Formula & System & Method & Remark & IR intensity per cell with the field normal to the surface [km/mol] \\
\hline
(101)-oriented alpha-cristobalite SiO$_2$ with 4.9 Q3 Si-OH surface sites per nm² & band of the umbrella of CH3 bonded to Si (2 modes per cell) at the reacting site after the step O-H* + SiMe3(NEt2) → O-SiMe2(NEt2)* + CH4, simulation cell of 1.6 nm² & r2SCAN+rVV10 & not checked against measurements; the product may have lower forms & 16 \\